First-principles data

compound	symmetry	case	functional	result
Ba2ScNbO6	P4/mmm	uniaxial strain ∥ [110]: +0.5%	DFT (PBE)	elastic strain energy 0.227 meV per atom; uniaxial tensile stress (negative in compression) 1.175 GPa
ordered Sc0.75In0.25N	P4/mmm	uniaxial strain ∥ [100]: -1%	PET-MAD-S 1.6 (machine-learned potential)	elastic strain energy 1.331 meV per atom; uniaxial tensile stress (negative in compression) -3.690 GPa
SnSi7C8	P3m1	-3% uniaxial strain along [0001]	r2SCAN+D3(BJ)	elastic strain energy 17.15 meV per atom; uniaxial tensile stress (negative in compression) -16.94 GPa
K2TaNbO6	Amm2	+1.5% biaxial strain in the (001) plane, other dimensions held	PET-MAD-S 1.6 (machine-learned potential)	elastic strain energy 7.371 meV per atom; average in-plane stress (tensile positive) 5.925 GPa